Calculated properties

triclinic TiInO3 [P-1] / r2SCAN+U / ΔE_f -2.51 eV/atom
AuRhO2 [R-3m] / r2SCAN / ρ_calc 10.85 g/cm³ / decomposition energy ΔE_d (compound minus competing phases) 57 meV atom⁻¹ / cohesive energy E_c 4.30 eV/atom
BaSb2O6 [P-31m] / r2SCAN / K_0 96 GPa
Ti4VMoC3N3 [P63/mmc] / r2SCAN / ρ_calc 5.96 g/cm³ / decomposition energy ΔE_d (compound minus competing phases) 36 meV atom⁻¹ / cohesive energy E_c 6.77 eV/atom / density of states at the Fermi level 0.38 per eV per atom
cubic HgCuMn2 [Fm-3m] / r2SCAN / magnetic moment 0.00 μB/atom
TiWSi [Fddd] / r2SCAN / magnetic moment 0.00 μB/atom
tetragonal GaCuTi6 [P4/mmm] / r2SCAN / mean atomic volume 16.0 Å³/atom
trigonal Tl5Si2 [P-3m1] / r2SCAN / mean atomic volume 28.3 Å³/atom
GeNbO [P21/c] / r2SCAN / ρ_calc 7.00 g/cm³ / decomposition energy ΔE_d (compound minus competing phases) 82 meV atom⁻¹ / cohesive energy E_c 5.86 eV/atom / density of states at the Fermi level 0.34 per eV per atom
monoclinic Ni3Co2B2 [C2/c] / r2SCAN / ρ_calc 8.17 g/cm³ / cohesive energy E_c 5.28 eV/atom / density of states at the Fermi level 0.541 per eV per atom
Cr2B [I4/mcm], (332) surface, no spin / r2SCAN / surface energy per unit area 3.84 J/m²
PoTeSe [P21/m] / rev-vdW-DF2 / ΔE_f 0.00 eV/atom
Sn2(PO4)F [P21/c], no spin / r2SCAN+rVV10 / ρ_calc 4.33 g/cm³ / cohesive energy E_c 4.92 eV/atom
Ni2Ga2O5 [C2] / r2SCAN+U (remark: the magnetic order is undecided) / magnetic moment 0.06 μB/atom
HfVPd6 [Fm-3m], double counting: fixed, bands: r2scan, kelvin: 600 / r2SCAN+DMFT at 600 K with a fixed double counting, paramagnetic / PM-state E_gap (DMFT) 0.0 eV / maximum persistent local moment μ_loc (one Cartesian component, paramagnetic DMFT) 1.94 μ_B / largest unscreened (instantaneous) local moment along one axis within DMFT 2.51 μ_B
orthorhombic Al3YO6 [Pmc21] / HSE06 / calculated minimum direct energy gap 6.16 eV
monoclinic CrNb3Sb8 [Pm], double counting: fixed, bands: pbesol, kelvin: 600 / PBEsol+DMFT at 600 K with a fixed double counting / share of the density of states projected onto magnetic ions at the poorer gap edge in dynamical mean-field theory (0 if there is no gap or a wide band sets it) 0.00 %
Ni2Sn3O8 [R-3m], start: r²SCAN / spin-polarised G₀W₀@r2SCAN (with r2SCAN+U's spin-orbit coupling added) / r2SCAN+G0W0 band gap with SOC 3.83 eV / exchange splitting of the conduction band edge from G0W0 on top of r2SCAN including spin-orbit coupling 0.00 eV / r2SCAN+G0W0+SOC separation between the conduction band edge and the lowest unoccupied d state 0.69 eV
monoclinic RuPdYO5 [P21/c] / r2SCAN / ΔE_f -1.81 eV/atom
monoclinic Pd7Ni2Sb [C2/m] / r2SCAN (remark: the magnetic order is undecided) / magnetic moment 0.29 μB/atom
tetragonal FeSrAsO [P4/nmm] / r2SCAN / ΔE_f -1.34 eV/atom
monoclinic Mg2TiCN4 [C2/c] / r2SCAN+rVV10 / ΔE_f -1.18 eV/atom
tetragonal HgNaAs [P4/nmm] / r2SCAN / mean atomic volume 23.9 Å³/atom
hexagonal Sn2NiTe3 [P63/mmc] / r2SCAN+rVV10 / ρ_calc 6.31 g/cm³ / decomposition energy ΔE_d (compound minus competing phases) 54 meV atom⁻¹ / density of states at the Fermi level 0.48 per eV per atom